Simulation summary

We ran DFT (PBEsol) on neutral antisite Pd on the Co sublattice (site 1 of 2) in NiPdCo<sub>4</sub>Fe<sub>6</sub> [P2/m, monoclinic] (24 atoms per supercell) and found that its DOS near E<sub>F</sub> (about ±0.4 eV) is 0.988 states/eV per atom, its spin polarisation near the Fermi level is -65.93 %, its net spin magnetization integrated over the cell is 47.26 Bohr magnetons and its maximum site-projected spin moment is 2.790 Bohr magnetons.